{"compound": "orthorhombic Pt₅Co₃Al₈", "space_group": "Pmmm", "method": "r²SCAN", "calculated band gap [eV]": 0.00}